Computed values

- B2 ScCd, non-spin-polarized: r2SCAN meta-GGA density 5.99 g/cm³, cohesive energy 2.87 eV/atom, states at Fermi level 0.804 per eV per atom
- MnRu3 in P63/mmc, no. 194, (20-21) surface: r2SCAN meta-GGA work function 4.73 eV
- Th5C4 in R-3m, no. 166: r2SCAN meta-GGA (remark: the magnetic order is undecided) largest atomic moment 0.10 μB, magnetisation 0.04 T, size of the spin polarisation at Fermi level 37 %
- TlPrTe2 in R-3m: a search for surface states (r²SCAN+rVV10) (remark: a narrow gap among heavy atoms, without spin-orbit coupling; 4f levels left out) calculated reach of empty surface states into the gap 0.00 eV, calculated reach of filled surface states into the gap 0.00 eV, calculated part of the gap that surface states fill 0.00 eV
- Sr3(BO3)2 (strontium orthoborate) in Pnnm, no. 58, (013) surface: r2SCAN meta-GGA surface energy 0.64 J/m2
- ScZr2Sb in P42/mmc, no. 131, (112) surface: r²SCAN+rVV10 surface energy 1.40 J/m2
- Y3GaO6 in Cmc21, no. 36, face: (1 1 0), atoms: as cut: a search for surface states (r²SCAN) calculated part of the gap that surface states fill 1.54 eV, calculated reach of filled surface states into the gap 0.48 eV, calculated reach of empty surface states into the gap 1.06 eV
- zircon-type erbium orthophosphate: r2SCAN meta-GGA electronic permittivity by r2SCAN 3.12